DFT results

## YIn2Al (P4/mmm)
DFT (PBEsol) results
G_H: 37.97 GPa
Young's modulus (Voigt–Reuss–Hill average): 95.86 GPa
C11: 115.8 GPa
C12: 40.00 GPa
C13: 44.90 GPa
C33: 113.5 GPa

## SrSn2Bi (P4/mmm)
PET-MAD-S 1.6 (machine-learned potential) results
G_H: 15.91 GPa
Young's modulus (Voigt–Reuss–Hill average): 42.32 GPa
C11: 56.94 GPa
C12: 32.05 GPa
C13: 35.32 GPa
C33: 55.21 GPa

## AgCuHgSiS4 (I-4)
PET-OMat-S (machine-learned potential) results
G_H: 22.37 GPa
Young's modulus (Voigt–Reuss–Hill average): 60.06 GPa
C11: 83.99 GPa
C12: 55.71 GPa
C13: 52.83 GPa
C33: 80.90 GPa

## Cs2LiCdF6 (I4/mmm)
DFT (PBEsol) results
G_H: 10.61 GPa
Young's modulus (Voigt–Reuss–Hill average): 29.20 GPa
VRH Poisson's ratio: 0.376
speed of sound (longitudinal, polycrystalline): 3.222 km/s
polycrystalline transverse sound velocity: 1.438 km/s
θ_D from the mean sound velocity: 191.1 K

## RbZnAs (P4/nmm)
PET-MAD-S 1.6 (machine-learned potential) results
G_H: 15.89 GPa
Young's modulus (Voigt–Reuss–Hill average): 38.13 GPa
C11: 58.52 GPa
C12: 11.80 GPa
C13: 11.53 GPa
C33: 22.64 GPa

## ordered Ga0.4Al0.6As (Imm2)
r2SCAN meta-GGA results
G_H: 46.09 GPa
Young's modulus (Voigt–Reuss–Hill average): 114.8 GPa
VRH Poisson's ratio: 0.245
Vickers hardness H_V from an empirical formula: 6.960 GPa
speed of sound (longitudinal, polycrystalline): 5.618 km/s

## WMoRhRu (Pmmm)
MACE-MPA-0 (machine-learned potential) results
G_H: 145.5 GPa
Young's modulus (Voigt–Reuss–Hill average): 375.7 GPa
VRH Poisson's ratio: 0.291
speed of sound (longitudinal, polycrystalline): 6.062 km/s
polycrystalline transverse sound velocity: 3.291 km/s
θ_D from the mean sound velocity: 443.8 K

## NaCaP (F-43m)
DFT-LDA results
G_H: 25.46 GPa
Young's modulus (Voigt–Reuss–Hill average): 63.76 GPa
C11: 83.66 GPa
C12: 22.46 GPa
C44: 22.51 GPa

## ordered GaTe0.25Se0.75 (Pm)
rVV10 results
G_H: 15.95 GPa
Young's modulus (Voigt–Reuss–Hill average): 40.42 GPa
largest normal-mode wavenumber at the simulation cell's Brillouin-zone center: 278.7 1/cm
energy of mixing ΔE_mix (reference states: GaSe and GaTe, both in space group R3m): 14.45 meV/atom
VRH Poisson's ratio: 0.267

## Cd2Si2PSb2As (C2)
SG4 results
G_H: 26.18 GPa
Young's modulus (Voigt–Reuss–Hill average): 68.71 GPa
largest normal-mode wavenumber at the simulation cell's Brillouin-zone center: 435.3 1/cm
energy of mixing ΔE_mix (reference states: Cd2Si2PAs3 and Cd2Si2PSb3, both in space group C2): 22.77 meV/atom
VRH Poisson's ratio: 0.312
speed of sound (longitudinal, polycrystalline): 4.340 km/s

## ordered Ca2Se0.5S2.5 (Cm)
PET-OMAD-S (machine-learned potential) results
G_H: 15.34 GPa
Young's modulus (Voigt–Reuss–Hill average): 41.67 GPa
VRH Poisson's ratio: 0.358
speed of sound (longitudinal, polycrystalline): 4.804 km/s
polycrystalline transverse sound velocity: 2.257 km/s
θ_D from the mean sound velocity: 269.8 K

## Zr2PdIn (P4/mmm)
SevenNet-l3i5 (machine-learned potential) results
G_H: 28.14 GPa
Young's modulus (Voigt–Reuss–Hill average): 75.32 GPa
C11: 119.1 GPa
C12: 61.80 GPa
C13: 57.44 GPa
C33: 108.0 GPa